DFT results

compound; space group; method; remark; result
orthorhombic CuLaSrS₃; Cmcm, No. 63; HSE06 hybrid DFT; -; median energy of the optical transitions 6.899 eV
tetragonal Fe₂VSc; P4/mmm, No. 123; DFT (PBEsol); -; density of states within about 0.2 eV of the Fermi level 0.591 states/eV per atom
trigonal PtCo₄Ir; P3̄m1, No. 164; DFT (PBEsol); without LO-TO splitting; highest zone-center phonon 300 cm-1
monoclinic Al₄Cr₃MnB₄; Cm, No. 8; HSE06 hybrid DFT; -; "density of states within about 0.4 eV of the Fermi level 0.383 states/eV per atom; energy of mixing from MnAlB and CrAlB in the Cmmm structure 7.995 meV/atom"